Compound & Space group & Functional & Net magnetic moment [μB per atom] \\
\hline
MnWB4 & Immm & AM05+SOC & 0.5 \\